compound & theory & workfunction [eV] \\
\hline
Heusler InAu2Sc (111) surface & r²SCAN & 4.48 \\